DFT results

beta-gallia (space group #12), ε_[010] = +2%, uniaxial | evGW0@r²SCAN | theoretical electronic band gap: 4.6 eV; vs experiment: unstrained Ga2O3 (β, C2/m): band gap 4.7 eV
MgSrSbH (space group #156) | DFT-LDA | theoretical electronic band gap: 1.2 eV
NbHfAl (space group Imma) | HSE | theoretical electronic band gap: 0.0 eV
GaAlB2N4 (space group R3m), at 20 GPa | HSE | theoretical electronic band gap: 3.9 eV